Calculations on a surface Mo atom (bonded to 10 Mo, and to O of the adsorbate; 0.1 Å above the adsorbate-free surface's top heavy atom) beside intact adsorbed SiMe3(OMe) on adsorbate-free Mo (110) facet (adsorption density 0.89 nm⁻²) with RPBE ΔSCF on r2SCAN+rVV10 geometries (remark: its lab check passed, but had no case like this) yield a Mo 3d5/2 core-level binding energy (CLBE, Fermi-level reference, aligned to one measured peak) of 227.84 eV and a XPS chemical shift of Mo 3d5/2 from the substrate component of -0.06 eV.